Dy2O2(SO4) [No. 15], at 300 K
functional: DFT (r2SCAN)
lattice thermal conductivity κ_L: 4.1 W/m·K
lattice thermal conductivity without isotope scattering: 4.2 W/m·K
κ_lat (grain size 100 nm): 3.3 W/m·K
phononic thermal diffusivity: 1.7 mm²/s
heat capacity at constant volume (C_v): 2.49 MJ/(m³ K)
heat-capacity-weighted phonon–phonon linewidth in per cent of frequency: 1.7

PbInBr3 [No. 11]
functional: r2SCAN+rVV10
mean phonon frequency ⟨ω⟩ for Pb atoms: 61 cm^-1
mean phonon frequency ⟨ω⟩ for In atoms: 49 cm^-1
mean phonon frequency ⟨ω⟩ for Br atoms: 78 cm^-1

Cu2SiSe3 [No. 36]
functional: DFT (r2SCAN)
Fröhlich α (electrons): 0.119
polaron binding energy for electrons: 4.3 meV
effective mass of the electron polaron: 0.14 m_e
Frohlich coupling strength for holes: 0.272
polaron binding energy for holes: 9.8 meV
hole-polaron mass m_pol: 0.76 m_e

MnGa2WO8 [No. 65], at 300 K
functional: r2SCAN+U
phonon frequency at 50% of cumulative κ_lat (grain size 100 nm): 130 cm^-1
phonon frequency at 90% of cumulative κ_lat (grain size 100 nm): 348 cm^-1